| Compound | Space group | Theory | Remark | E_f [eV per atom] |
|---|---|---|---|---|
| CdSnGe2O6 | R3 | r²SCAN | doubtful: it includes the strain energy of another functional's geometry | -1.56 |
| D019 MoIr3 | - | r2SCAN+rVV10 | - | -0.35 |
| Sr3Ca5As4 | C2 | PET-OMat-S (machine-learned potential) | - | -0.87 |
| AlSnO3 | P-31m | rev-vdW-DF2 | doubtful: it includes the strain energy of another functional's geometry | -2.35 |